With PET-MAD-S 1.6 (machine-learned potential), we obtain for monoclinic ordered Hg$_{0.75}$Zn$_{0.25}$Se$_{0.5}$Te$_{0.5}$ (space group Pm) a shear modulus (Hill average) of 15.01 GPa, a Young's modulus (Hill average) of 40.36 GPa, a Poisson's ratio (Hill average) of 0.344, a longitudinal speed of sound in a polycrystal of 2.942 km/s, a transverse speed of sound in a polycrystal of 1.433 km/s and an elastic Debye temperature of 153.1 K.